Calculated properties

Formula & Space group & Functional & Result \\
\hline
monoclinic LaGeTe₃ & P2₁/c & r2SCAN+rVV10 & quadrupole coupling size (Ge) 23.3 MHz; highest NQR line (Ge) 3.82 MHz \\
triclinic GaAsSeS₃ & P1 & r2SCAN+rVV10 & quadrupole coupling size (As) 10.9 MHz; highest NQR line (As) 5.57 MHz; field gradient Vzz (Se) 47.0 ×10²¹ V/m²; field gradient's asymmetry (Se) 0.88 \\
GdTaO4 & P2/c & r2SCAN & quadrupole coupling size (Ta) 2193 MHz; highest NQR line (Ta) 467 MHz \\
orthorhombic Fe₃GaAl₂ & Pmmm & r2SCAN & quadrupole coupling size (Al) 4.15 MHz; highest NQR line (Al) 1.22 MHz \\